First-principles data

We ran DFT-r2SCAN on tetragonal barium disulfide [I4/mcm] and found that its heat of formation is -1.66 eV atom⁻¹.

When WRuAg2 [Cmcm] (on the lattice of WRuIr2) is calculated with DFT-HSE06, the electronic density of states near the Fermi level (within about 0.2 eV) is 0.537 states/eV per atom.